When monoclinic BaCu₂O₇SrTlY (Pm) is calculated with r2SCAN+U, the formation energy per atom is -2.15 eV/atom.